Computed values

Compound, Symmetry, Theory, Remark, Energy of mixing from In3GaN4 and In3AlN4 in the Pm structure [meV/atom]
Al1 Ga1 In6 N8, Cm, DFT (PBEsol), doubtful: it includes the strain energy of another functional's geometry, 0.237